Computed values

With r2SCAN+U, we obtain for Bi₁₇W₃O₃₄ in #1 a lowest optical phonon frequency of 33 1/cm.
With r2SCAN+rVV10, we obtain for SrAl₂O₄ in #5 a lowest optical phonon frequency of 76 1/cm, a maximum zone-center phonon frequency with LO-TO splitting of 950 1/cm, a total hyperbolic bandwidth of 378 1/cm and a lowest IR-active phonon frequency of 76 1/cm.
Calculations on SiSe in #62 with r2SCAN+D4 yield a lowest optical phonon frequency of 42 1/cm, a maximum zone-center phonon frequency with LO-TO splitting of 350 1/cm, a total hyperbolic bandwidth of 99.6 1/cm and a lowest IR-active phonon frequency of 120 1/cm.
With r2SCAN+U, we obtain for ZrWO₄ in #13 a lowest optical phonon frequency of 129 1/cm.
With r2SCAN+U+rVV10, we obtain for Fe₉Ti₇O₂₄ in #1 a lowest optical phonon frequency of 118 1/cm.
Calculations on Sr₂Cd₆In in #63 with r2SCAN yield a lowest optical phonon frequency of 27 1/cm, a highest zone-centre vibrational wavenumber excluding the longitudinal-optical (LO) shift of 167 1/cm and a vibrational frequency of strontium moving in phase with its own copies of 105.4 1/cm.
With r2SCAN+U, we obtain for monoclinic V₂O₃ a lowest optical phonon frequency of 221 1/cm.
With r2SCAN+U, we obtain for Fe₅(PO₄)₄ in #2 a lowest optical phonon frequency of 77 1/cm.
With r2SCAN+rVV10, we obtain for Mg₃MoO₆ in #148 a lowest optical phonon frequency of 113 1/cm, a maximum zone-center phonon frequency with LO-TO splitting of 836 1/cm, a total hyperbolic bandwidth of 343 1/cm and a lowest IR-active phonon frequency of 113 1/cm.
With r2SCAN+U, we obtain for perovskite MnVO₃ a lowest optical phonon frequency of 86 1/cm.
Calculations on scheelite-type LiGdMo₂O₈ in #82 with r2SCAN+U yield a lowest optical phonon frequency of -101 1/cm.
Calculations on AcSiSe₃ in #14 with r2SCAN+D4 yield a lowest optical phonon frequency of 51 1/cm, a maximum zone-center phonon frequency with LO-TO splitting of 546 1/cm, a total hyperbolic bandwidth of 117.3 1/cm and a lowest IR-active phonon frequency of 57 1/cm.
With r2SCAN+U, we obtain for Gd₂Mo₄O₁₅ in #2 a lowest optical phonon frequency of 58 1/cm.
With r2SCAN+U, we obtain for NiVO₃ in #2 a lowest optical phonon frequency of 185 1/cm.
Calculations on MgMo2O4 in Fd-3m with r2SCAN+U+rVV10 yield a lowest optical phonon frequency of 150 1/cm.
Calculations on Co₃Al₂Si₃O₁₂ garnet with r2SCAN+U yield a lowest optical phonon frequency of 85 1/cm.
Calculations on CaLaCrTiO₆ in #7 with r2SCAN+U yield a lowest optical phonon frequency of 93 1/cm.
With r2SCAN+U, we obtain for wolframite-type MnMoO₄ a lowest optical phonon frequency of 99 1/cm.
Calculations on Cd₂InMo₃Se₈ in #166 with r2SCAN yield a lowest optical phonon frequency of 60 1/cm.
Calculations on K3ScV2O8 in P-3m1 with r2SCAN yield a lowest optical phonon frequency of 50 1/cm and a negative-permittivity bandwidth in the 770–1250 cm⁻¹ range of 53.8 1/cm.
Calculations on Gd3GaO6 in Cmc21 with r2SCAN yield a lowest optical phonon frequency of 71 1/cm.
With r2SCAN+rVV10, we obtain for LaDyO₃ in #62 a lowest optical phonon frequency of 59 1/cm, a maximum zone-center phonon frequency with LO-TO splitting of 624 1/cm, a total hyperbolic bandwidth of 369 1/cm and a lowest IR-active phonon frequency of 59 1/cm.
Calculations on CaBi₂Te₄ in #166 with r2SCAN+rVV10 yield a lowest optical phonon frequency of 27 1/cm and a maximum zone-center phonon frequency with LO-TO splitting of 220 1/cm.
With r2SCAN+U, we obtain for Ca₄MnO₅ in #12 a lowest optical phonon frequency of 111 1/cm.